Simulation summary

formula; space group; system; method; remark; result; measured
rhombohedral ReSSe; R3m; -; optB88-vdW; -; "elastic constant C13 34.98 GPa; elastic constant C33 55.24 GPa; elastic constant C44 8.46 GPa; Poisson's ratio (Hill average) 0.329"; -
orthorhombic LaN2OTa; Fmmm; under uniaxial strain of +2% in the [010] direction; r2SCAN meta-GGA; -; "longest distance from Ta to its first shell of neighbours 2.098 Å; mean transverse strain -0.451 %"; -
tetragonal FeMnPd6; P4/mmm; using the MnFeNi6 cell parameters; DFT (PBEsol); -; net magnetic moment 1.00 μB per atom; -
monoclinic ordered Sn0.5Ge0.5Si2N4; Pm; under uniaxial strain of +3% in the [001] direction; DFT (PBEsol); -; "energy relative to the unstrained cell 6.314 meV/atom; uniaxial stress, positive in tension 6.199 GPa"; -
hexagonal Ti; P6/mmm; -; DFT (PBEsol); -; "density 4.825 g/cm³; mean distance to the nearest neighbour 2.671 Å; lattice constant a 4.515 Å; lattice constant c 2.799 Å; shortest distance from Ti to another atom 2.607 Å"; "a = 4.625, c = 2.813 Å (ω, hexagonal, 298 K); Ti (α (hcp), P63/mmc): density = 4.54 g/cm³ (293 K)"
B2 RuV; -; -; DFT-LDA; -; formation energy -0.22 eV per atom; -
SnSi2O6; C2; -; mBJ; doubtful; hole mass (harmonic mean over directions) 3.663 m_e; -
cubic In2O; Pn-3m; -; DFT (PBE); -; lowest optical phonon at the zone centre (negative if imaginary) -87.18 cm⁻¹; -
tetragonal CoNb4Si; P4/mcc; -; r2SCAN meta-GGA; doubtful: it includes the strain energy of another functional's geometry; formation energy -0.34 eV per atom; -
triclinic BaCr2O14P4; P-1; -; PBE+U; -; formation energy -2.81 eV per atom; -
GeSe; -; sheet; HSE06 hybrid DFT; -; calculated smallest direct gap 1.562 eV; -
Ag3NbS4; P-43m; -; DFT (PBEsol); -; "elastic constant C44 9.36 GPa; Poisson's ratio (Hill average) 0.289; longitudinal speed of sound in a polycrystal 3.372 km/s; transverse speed of sound in a polycrystal 1.837 km/s; elastic Debye temperature 205.8 K"; -
Tl5Te3; I4/mcm; +1% biaxial strain in the (100) plane; DFT (PBEsol); -; "density of states within about 0.4 eV of the Fermi level 0.334 states/eV per atom; energy relative to the unstrained cell 1.054 meV/atom; mean in-plane stress, positive in tension 0.547 GPa"; -
rhombohedral AsCrCuI; R3m; -; PET-OMat-S (machine-learned potential); -; bulk modulus 51 GPa; -
tetragonal AlGeO8SiTa; I-4m2; -; PET-OMat-S (machine-learned potential); -; volume 10.3 Å³ per atom; -
RuRh; C2; at 8 GPa; DFT (PBE); -; density of states within about 0.2 eV of the Fermi level 0.927 states/eV per atom; -
tetragonal In2S2Te; I4/mmm; -; LAK; doubtful: it includes the strain energy of another functional's geometry; formation energy -0.14 eV per atom; -
cubic AuPd3; Pm-3m; using the Cu3Au cell parameters; PBEsol+SOC; -; mean Fermi velocity 3.490 10⁵ m/s; -
SnCu; P4/mmm; on the lattice of AlCu; DFT (PBE); -; "density of states within about 0.2 eV of the Fermi level 0.325 states/eV per atom; mean Fermi velocity 13.01 10⁵ m/s; shear modulus (Hill average) 26.74 GPa; Young's modulus (Hill average) 77.90 GPa; elastic constant C11 343.4 GPa; elastic constant C12 259.3 GPa"; -
tetragonal Ba2FeHgS4; P4/mmm; -; DFT (PBEsol); -; formation energy -1.16 eV per atom; -
tetragonal Ag2I6PbSn; P4/m; -; DFT (PBE); -; volume 43.8 Å³ per atom; -
trigonal Hg2STe2Zn; P3m1; -; r2SCAN+D3(BJ); -; lowest optical phonon at the zone centre (negative if imaginary) 11.73 cm⁻¹; -
HfZr3O8; Amm2; +0.5% biaxial strain in the (010) plane; r2SCAN meta-GGA; -; "lattice constant a 3.611 Å; lattice constant b 7.156 Å; lattice constant c 10.48 Å; density 7.116 g/cm³; mean distance to the nearest neighbour 2.066 Å; shortest distance from O to its first shell of neighbours 2.054 Å"; -
LiIn2H6; P321; -; DFT (PBEsol); -; "density 3.881 g/cm³; mean distance to the nearest neighbour 1.912 Å; lattice constant a 4.930 Å; lattice constant c 4.932 Å; mean distance from the In site to its 6 nearest neighbours 2.004 Å"; -
monoclinic O3Sn2Zn; C2/m; -; LAK; -; volume 17.1 Å³ per atom; -
monoclinic ordered Cd0.25Hg0.75S0.875Se0.125; Cm; -; PET-OMAD-S (machine-learned potential); -; lowest optical phonon at the zone centre (negative if imaginary) 15.08 cm⁻¹; -
trigonal ordered MoS0.25Se1.75; P3m1; +1.6% isotropic strain within the (0001) plane; SevenNet-l3i5+D3(BJ) (machine-learned potential); -; "energy relative to the unstrained cell 6.298 meV/atom; mean in-plane stress, positive in tension 3.133 GPa"; -
Fe2PtCo; Pmm2; -; PET-OMat-S (machine-learned potential); -; "shear modulus (Hill average) 68.90 GPa; Young's modulus (Hill average) 177.1 GPa; Poisson's ratio (Hill average) 0.285; longitudinal speed of sound in a polycrystal 4.377 km/s; transverse speed of sound in a polycrystal 2.398 km/s; elastic Debye temperature 341.5 K"; -
trigonal AlCGaO; P3m1; -; DFT (PBEsol); -; "lattice constant a 3.295 Å; lattice constant c 5.092 Å; density 4.326 g/cm³; mean distance to the nearest neighbour 1.915 Å; shortest distance from Al to its first shell of neighbours 1.931 Å; longest distance from Al to its first shell of neighbours 1.958 Å"; -
orthorhombic CoFe2Ti; Amm2; -; DFT (PBE); -; largest spin moment on one atom 2.290 μB; -
rhombohedral LuO6Sc3; R3; -; r2SCAN meta-GGA; -; calculated smallest direct gap 5.014 eV; -
tetragonal GeO8Si2Zr; I-4m2; -; DFT (PBEsol); -; hole mass (harmonic mean over directions) 1.978 m_e; -